Simulation summary

According to r2SCAN, an O atom (bonded to 3 In and 1 Zn; 3.24 Å from the defect) at an O vacancy with one H 3.7 Å away (charge +1; as H on metal; the missing O was bonded to 3 In and 1 Zn; the metals nearest to the vacant site are Zn at 1.6 Å, In at 2.1 Å, In at 2.6 Å, Zn at 3.0 Å and In at 3.0 Å) in amorphous InGaZnO_x (In/Ga/Zn molar ratio 5/1/3) (remark: not checked against measurements; a learned potential made the glass; without the cell's charged background, about 0.2 eV higher per unit of positive charge; with the core hole its sign may differ) has an initial-state O 1s core-level binding energy shift relative to the O average in the defect-free film of -0.20 eV and an initial-state oxygen 1s core-electron binding energy minus that of the same atom without the defect of -0.23 eV.

According to r2SCAN, an O atom (bonded to 2 In and 1 Ga; 3.09 Å from the defect) at interstitial H (charge -1; as a hydroxyl; nearest metals In at 2.6 Å, In at 2.6 Å, In at 2.7 Å, Ga at 3.1 Å and In at 3.1 Å) in amorphous InGaZnO_x (In/Ga/Zn molar ratio 4/1/1) (remark: not checked against measurements; a learned potential made the glass; metals trap two of the electrons, and in HSE06 such forms are almost never as stable as charge +1; includes a lasting rearrangement of the glass; without the cell's charged background, about 0.2 eV higher per unit of positive charge; with the core hole its sign may differ) has an initial-state O 1s core-level binding energy shift relative to the O average in the defect-free film of -0.42 eV and an initial-state oxygen 1s core-electron binding energy minus that of the same atom without the defect of 0.02 eV.

At the r2SCAN level, an O atom (bonded to 1 In, 1 Ga and 1 Zn; to 2 In, 1 Ga and 1 Zn without the defect; 3.42 Å from the defect) at an O vacancy with one H 2.1 Å away (charge -1; as H on metal; the missing O was bonded to 3 In; the metals nearest to the vacant site are In at 1.8 Å, In at 2.1 Å, In at 2.5 Å, In at 3.7 Å and In at 3.7 Å) in amorphous InGaZnO_x (In/Ga/Zn molar ratio 3/1/2) (remark: not checked against measurements; a learned potential made the glass; the structure isn't a minimum in HSE06; it may ionize in a larger cell; metals trap two of the electrons, and in HSE06 such forms are almost never as stable as charge +1; without the cell's charged background, about 0.2 eV higher per unit of positive charge; with the core hole its sign may differ) shows an initial-state O 1s core-level binding energy shift relative to the O average in the defect-free film of 0.13 eV and an initial-state oxygen 1s core-electron binding energy minus that of the same atom without the defect of -0.39 eV.

At the r2SCAN level, an O atom (bonded to 3 Ga; 2.60 Å from the defect) at interstitial H (charge -1; as H on metal; nearest metals Ga at 1.7 Å, Ga at 1.9 Å, Ga at 2.8 Å, Ga at 3.2 Å and Ga at 3.3 Å) in amorphous form of Ga2O3 (remark: not checked against measurements; a learned potential made the glass; usually not the lowest form at this charge; without the cell's charged background, about 0.2 eV higher per unit of positive charge; with the core hole its sign may differ) shows an initial-state O 1s core-level binding energy shift relative to the O average in the defect-free film of -0.33 eV and an initial-state oxygen 1s core-electron binding energy minus that of the same atom without the defect of -0.14 eV.

At the r2SCAN level, an O atom (bonded to 3 Ga; 3.08 Å from the defect) at an O vacancy with one H 3.9 Å away (charge -1; as H on metal; the missing O was bonded to 2 Ga and 2 Zn; the metals nearest to the vacant site are Ga at 1.4 Å, Ga at 1.7 Å, Ga at 2.1 Å, Ga at 3.0 Å and Ga at 3.6 Å) in amorphous gallium-zinc oxide (5:1 Ga:Zn) (remark: not checked against measurements; a learned potential made the glass; metals trap two of the electrons; without the cell's charged background, about 0.2 eV higher per unit of positive charge; with the core hole its sign may differ) shows an initial-state O 1s core-level binding energy shift relative to the O average in the defect-free film of -0.01 eV and an initial-state oxygen 1s core-electron binding energy minus that of the same atom without the defect of -0.40 eV.

According to r2SCAN, an O atom (bonded to 1 In and 3 Zn; 3.09 Å from the defect) at an O vacancy holding one H (charge -1; as H on metal; the missing O was bonded to 4 Zn; nearest metals Zn at 1.6 Å, Zn at 1.6 Å, Zn at 1.8 Å, Zn at 2.1 Å and Zn at 3.3 Å) in amorphous indium-zinc oxide (1:2 In:Zn) (remark: not checked against measurements; a learned potential made the glass; it may ionize in a larger cell; metals trap two of the electrons, and in HSE06 such forms are almost never as stable as charge +1; without the cell's charged background, about 0.2 eV higher per unit of positive charge; with the core hole its sign may differ) has an initial-state O 1s core-level binding energy shift relative to the O average in the defect-free film of -0.32 eV and an initial-state oxygen 1s core-electron binding energy minus that of the same atom without the defect of -0.06 eV.

At the r2SCAN level, an O atom (neighbours Zn at 1.96 Å (which has 5 O), Zn at 1.99 Å (3 O), Zn at 2.00 Å (3 O), Zn at 2.00 Å (4 O); 2.54 Å from the defect) at an O vacancy holding one H (charge -1; as H on metal; the missing O was bonded to 2 Ga and 1 Zn; nearest metals Ga at 1.5 Å, Ga at 1.7 Å, Zn at 2.1 Å, Zn at 3.2 Å and Zn at 3.4 Å) in amorphous InGaZnO_x (In/Ga/Zn molar ratio 1/1/2) (remark: not checked against measurements; a learned potential made the glass; metals trap two of the electrons, and in HSE06 such forms are almost never as stable as charge +1; without the cell's charged background, about 0.2 eV higher per unit of positive charge; with the core hole its sign may differ) shows an initial-state O 1s core-level binding energy shift relative to the O average in the defect-free film of -0.57 eV and an initial-state oxygen 1s core-electron binding energy minus that of the same atom without the defect of -0.59 eV.

According to r2SCAN, an O atom (neighbours Zn at 2.05 Å (which has 5 O), In at 2.13 Å (6 O), In at 2.14 Å (6 O), In at 2.28 Å (6 O); 2.55 Å from the defect) at an O vacancy holding one H (charge -1; as H on metal; the missing O was bonded to 1 In and 3 Zn; nearest metals Zn at 1.3 Å, In at 2.0 Å, Zn at 2.1 Å, Zn at 2.3 Å and Zn at 3.1 Å) in amorphous indium-zinc oxide (1:3 In:Zn) (remark: not checked against measurements; a learned potential made the glass; it may ionize in a larger cell; metals trap two of the electrons, and in HSE06 such forms are almost never as stable as charge +1; without the cell's charged background, about 0.2 eV higher per unit of positive charge; with the core hole its sign may differ) has an initial-state O 1s core-level binding energy shift relative to the O average in the defect-free film of -0.49 eV and an initial-state oxygen 1s core-electron binding energy minus that of the same atom without the defect of -0.65 eV.